LC-ωPBE-D3(BJ)/SMD//B3LYP-D4 predicts that the Ge-Ge bond oxidation by aqueous HOCl in wet etching of germanium (modeled as a GeH2(GeH3)-GeH3 cluster) (3 additional explicit water molecules, 1 M etchant, single-step oxidation) (remark: this method missed its lab check; B3LYP-D4 and ωB97M-V disagree, so the saddle may be misplaced; ωB97M-V's barriers for Ge and SiGe are far above those from measured etch rates) has a Gibbs energy barrier at 25 °C (largest rise from the reactants or any minimum reached first) of 173.8 kJ/mol and a log10 of the Eyring rate per bond in s⁻¹ (25 °C, 1 mol/L of etchant) of -17.7. LC-ωPBE-D3(BJ)/SMD//B3LYP-D4 predicts that the aqueous cleavage of the As-O bond of As(OH)2-OAs(OH)2 (a cluster model of the native oxide of a III-V compound of As) by HF2⁻ (3 further explicit waters, etchant at 1 mol/L, direct path with no adduct) (remark: this method missed its lab check) has a Gibbs energy barrier at 25 °C (largest rise from the reactants or any minimum reached first) of 66.5 kJ/mol and a log10 of the Eyring rate per bond in s⁻¹ (25 °C, 1 mol/L of etchant) of 1.2. ωB97M-V/C-PCM//B3LYP-D4 gives the wet-etch step in which aqueous OH⁻ breaks the Sn-O bond of the SnO2 cluster model Sn(OH)3-OSn(OH)3 (4 additional explicit water molecules, 1 M etchant, hydrolysis) (remark: this method missed its lab check; the metal has fewer neighbors than in many solids, so may react far more easily than its film; the metal may hold too few waters; ωB97M-V's barriers on metals are below measured ones; forms with a further bridge, which can be much lower, were left out) a Gibbs energy barrier at 25 °C (largest rise from the reactants or any minimum reached first) of 47.1 kJ/mol and a log10 of the Eyring rate per bond in s⁻¹ (25 °C, 1 mol/L of etchant) of 4.5. r2SCAN-D4/SMD//B3LYP-D4 predicts that the aqueous cleavage of the Si-O bond of Si(CH(CH3)2)(OH)2-OSiH3 (a cluster model of a low-k film or a silane's monolayer) by HF (extra explicit waters: 3, etchant: 1 M, mechanism: associative) (remark: this method missed its lab check) has a Gibbs energy barrier at 25 °C (largest rise from the reactants or any minimum reached first) of 60.7 kJ/mol and a log10 of the Eyring rate per bond in s⁻¹ (25 °C, 1 mol/L of etchant) of 2.2. r2SCAN-D4/SMD//B3LYP-D4 gives Ta–N bond breaking by OH⁻(aq) in the TaO(OH)2-NHTaO(OH)2 cluster model of an oxidized Ta nitride surface (3 additional explicit water molecules, 1 M etchant, hydrolysis) (remark: this method missed its lab check; the metal has fewer neighbors than in many solids, so may react far more easily than its film; the metal may hold too few waters; ωB97M-V's barriers on metals are below measured ones; forms with a further bridge, which can be much lower, were left out) a Gibbs energy barrier at 25 °C (largest rise from the reactants or any minimum reached first) of 28.4 kJ/mol and a log10 of the Eyring rate per bond in s⁻¹ (25 °C, 1 mol/L of etchant) of 7.8. r2SCAN-D4/SMD//B3LYP-D4 predicts that Ge–H bond cleavage in the germanium cluster model Ge(GeH3)2(OH)-H by HF2⁻ in aqueous solution (microsolvated by 3 extra waters, 1 mol/L etchant, direct reaction without forming an adduct, not the most favorable path found) (remark: this method missed its lab check; ωB97M-V's barriers for Ge and SiGe are far above those from measured etch rates) has a Gibbs energy barrier at 25 °C (largest rise from the reactants or any minimum reached first) of 102.7 kJ/mol. PBE0-D3(BJ)/SMD//B3LYP-D4 predicts that the wet-etch step in which aqueous HF2⁻ breaks the Si-O bond of the SiO2 cluster model Si(OH)3-OSi(OH)F2 (extra explicit waters: 3, etchant: 1 M, mechanism: associative) (remark: this method missed its lab check) has a Gibbs energy barrier at 25 °C (largest rise from the reactants or any minimum reached first) of 41.0 kJ/mol and a log10 of the Eyring rate per bond in s⁻¹ (25 °C, 1 mol/L of etchant) of 5.6. ωB97M-V/C-PCM//B3LYP-D4 predicts that the aqueous-phase hydrolysis of the Si-Ge linkage by water in the SiH2(GeH3)-GeH3 cluster representing SiGe (associative mechanism, in pure water, 3 extra water molecules treated explicitly) (remark: this method missed its lab check; ωB97M-V's barriers for Ge and SiGe are far above those from measured etch rates) has a Gibbs energy barrier at 25 °C (largest rise from the reactants or any minimum reached first) of 130.0 kJ/mol and a log10 of the Eyring rate per bond in s⁻¹ (25 °C, in pure water) of -10.0. r2SCAN-D4/SMD//B3LYP-D4 predicts that the reaction [Al(OH)3–NH2]⁻(aq) + HF(aq) (Al–N cleavage, cluster model of AlN in alkali) (3 extra explicit H2O, [etchant] = 1 M, incoming ligand coordinates to the metal first) (remark: this method missed its lab check; the metal has fewer neighbors than in many solids, so may react far more easily than its film; the metal may hold too few waters; ωB97M-V's barriers on metals are below measured ones) has a Gibbs energy barrier at 25 °C (largest rise from the reactants or any minimum reached first) of 13.4 kJ/mol and a log10 of the Eyring rate per bond in s⁻¹ (25 °C, 1 mol/L of etchant) of 10.4. r2SCAN-D4/SMD//B3LYP-D4 gives Ge–O bond cleavage in Ge(OH)3-OGe(OH)3 (GeO2 cluster model) by two HF molecules in aqueous solution (with 3 extra water molecules treated explicitly, 1 mol L⁻¹ preassembled etchant, via an associative pathway) (remark: this method missed its lab check) a Gibbs energy barrier at 25 °C (largest rise from the reactants or any minimum reached first) of 20.5 kJ/mol and a log10 of the Eyring rate per bond in s⁻¹ (25 °C, 1 mol/L of preassociated etchant) of 9.2. PBE0-D3(BJ)/SMD//B3LYP-D4 gives the aqueous cleavage of the Si-Si bond of Si(OH)-Si across the dimer of a nine-atom cage cut from Si(100) and capped with H (a cluster model of silicon) by water (3 further explicit waters, in pure water, direct path with no adduct) (remark: this method missed its lab check; a lower path may exist) a Gibbs energy barrier at 25 °C (largest rise from the reactants or any minimum reached first) of 71.8 kJ/mol and a log10 of the Eyring rate per bond in s⁻¹ (25 °C, in pure water) of 0.2. LC-ωPBE-D3(BJ)/SMD//B3LYP-D4 predicts that the oxidation of Si(SiH3)2(OH)-SiH3 (a cluster analogue of silicon) at its Si-Si linkage by H2O2 plus HCl in aqueous media (1 mol dm⁻³ preassociated etchant, 3 further water molecules treated explicitly, oxidation in more than one elementary step) (remark: this method missed its lab check) has a Gibbs energy barrier at 25 °C (largest rise from the reactants or any minimum reached first) of 135.4 kJ/mol and a log10 of the Eyring rate per bond in s⁻¹ (25 °C, 1 mol/L of preassociated etchant) of -10.9. LC-ωPBE-D3(BJ)/SMD//B3LYP-D4 predicts that aqueous-phase Si–N bond cleavage by H2O in the silicon nitride model cluster Si(NHSiH3)2(NH2)-NH2 (3 additional explicit water molecules, pure water, associative pathway, not the lowest one found) (remark: this method missed its lab check; ωB97M-V's Si-N barriers are far below those from measured etch rates) has a Gibbs energy barrier at 25 °C (largest rise from the reactants or any minimum reached first) of 77.0 kJ/mol. ωB97M-V/C-PCM//B3LYP-D4 gives solution-phase Ge–H scission by HF (germanium model cluster GeH(GeH3)2–H, water as solvent) (explicit solvation by 3 extra waters, 1 molar etchant, direct channel, not via an adduct) (remark: this method missed its lab check; ωB97M-V's barriers for Ge and SiGe are far above those from measured etch rates) a Gibbs energy barrier at 25 °C (largest rise from the reactants or any minimum reached first) of 154.7 kJ/mol and a log10 of the Eyring rate per bond in s⁻¹ (25 °C, 1 mol/L of etchant) of -14.3. LC-ωPBE-D3(BJ)/SMD//B3LYP-D4 predicts that the aqueous cleavage of the Si-Ge bond of SiF3-GeH3 (a cluster model of SiGe) by water (3 further explicit waters, in pure water, associative path) (remark: this method missed its lab check; ωB97M-V's barriers for Ge and SiGe are far above those from measured etch rates) has a Gibbs energy barrier at 25 °C (largest rise from the reactants or any minimum reached first) of 94.3 kJ/mol and a log10 of the Eyring rate per bond in s⁻¹ (25 °C, in pure water) of -3.7. ωB97M-V/C-PCM//B3LYP-D4 gives the aqueous cleavage of the Si-O bond of SiF3-OSi(NH2)3 (a cluster model of silicon oxynitride) by HF with H3O⁺ (3 further explicit waters, etchant at 1 mol/L, its parts already together, associative path) (remark: this method missed its lab check) a Gibbs energy barrier at 25 °C (largest rise from the reactants or any minimum reached first) of 44.1 kJ/mol and a log10 of the Eyring rate per bond in s⁻¹ (25 °C, 1 mol/L of preassociated etchant) of 5.1. ωB97M-V/SMD//B3LYP-D4 gives the wet-etch step in which aqueous NH2O⁻ breaks the Si-O bond of the SiO2 cluster model Si(OH)F2-OSiH3 (3 additional explicit water molecules, 1 M etchant, associative pathway, not the lowest path found) (remark: this method missed its lab check) a Gibbs energy barrier at 25 °C (largest rise from the reactants or any minimum reached first) of 97.0 kJ/mol. ωB97M-V/SMD//B3LYP-D4 predicts that the Si-O bond-breaking step in PSG wet etching by aqueous OH⁻ (cluster model Si(OH)3-OPO(OH)2) (extra explicit waters: 3, etchant: 1 M, mechanism: associative) (remark: this method missed its lab check) has a Gibbs energy barrier at 25 °C (largest rise from the reactants or any minimum reached first) of 49.6 kJ/mol and a log10 of the Eyring rate per bond in s⁻¹ (25 °C, 1 mol/L of etchant) of 4.1. ωB97M-V/C-PCM//B3LYP-D4 predicts that the aqueous oxidation of the Si-Si bond of Si(OH)-Si at a corner of a ten-atom cage cut from silicon and capped with H, as on a (111) face (a cluster model of silicon) by H2O2 (3 further explicit waters, etchant at 1 mol/L, multistep oxidation) (remark: this method missed its lab check) has a Gibbs energy barrier at 25 °C (largest rise from the reactants or any minimum reached first) of 100.2 kJ/mol and a log10 of the Eyring rate per bond in s⁻¹ (25 °C, 1 mol/L of etchant) of -4.8. LC-ωPBE-D3(BJ)/SMD//B3LYP-D4 predicts that the oxidation of the germanium model compound Ge(OH)3–GeH3 at its Ge–Ge bond with AcOOH in water (3 additional explicit water molecules, 1 M etchant, stepwise oxidation) (remark: this method missed its lab check; ωB97M-V's barriers for Ge and SiGe are far above those from measured etch rates) has a Gibbs energy barrier at 25 °C (largest rise from the reactants or any minimum reached first) of 142.4 kJ/mol and a log10 of the Eyring rate per bond in s⁻¹ (25 °C, 1 mol/L of etchant) of -12.2. r2SCAN-D4/SMD//B3LYP-D4 gives the splitting of the Si–O linkage of Si(NHSiH3)(OSiH3)(OH)-OSiH3 (a molecular model of silicon oxynitride) by the HF2⁻ anion in aqueous media (extra explicit waters: 3, etchant: 1 M, mechanism: associative) (remark: this method missed its lab check) a Gibbs energy barrier at 25 °C (largest rise from the reactants or any minimum reached first) of 38.6 kJ/mol and a log10 of the Eyring rate per bond in s⁻¹ (25 °C, 1 mol/L of etchant) of 6.0. r2SCAN-D4/SMD//B3LYP-D4 gives Si nitride Si-N bond cleavage by H3PO4 + H3O⁺ (Si(NHSiH3)2(OH)-NHSiH3 cluster, water as solvent) (3 further explicit waters, etchant at 1 mol/L, its parts already together, a second alternative to the lowest path found, associative path) (remark: this method missed its lab check; ωB97M-V's Si-N barriers are far below those from measured etch rates) a Gibbs energy barrier at 25 °C (largest rise from the reactants or any minimum reached first) of 45.4 kJ/mol. PBE0-D3(BJ)/SMD//B3LYP-D4 predicts that the aqueous cleavage of the Si-O bond of Si(OSiH3)2(CH3)-OSiH3 (a cluster model of a low-k organosilicate) by water (helped by H2PO4⁻) (extra explicit waters: 3, etchant: 1 M, mechanism: associative) (remark: this method missed its lab check) has a Gibbs energy barrier at 25 °C (largest rise from the reactants or any minimum reached first) of 84.5 kJ/mol and a log10 of the Eyring rate per bond in s⁻¹ (25 °C, 1 mol/L of etchant) of -2.0. r2SCAN-D4/SMD//B3LYP-D4 predicts that the Si–N bond-breaking reaction between NH3 and Si(NH2)3-N(SiH3)2 (silicon nitride in the cluster approximation) under aqueous conditions (3 additional explicit water molecules, 1 M etchant, associative pathway, not the lowest path found) (remark: this method missed its lab check; ωB97M-V's Si-N barriers are far below those from measured etch rates) has a Gibbs energy barrier at 25 °C (largest rise from the reactants or any minimum reached first) of 121.5 kJ/mol.